First-principles data

Calculations on Ni₂Rh₃Pt₃ (space group Im-3m) with r²SCAN yield a formation energy of -0.05 eV atom⁻¹.
Calculations on Pt2Sb3Te (space group Pm) with r2SCAN+rVV10 yield a formation energy of -0.46 eV atom⁻¹.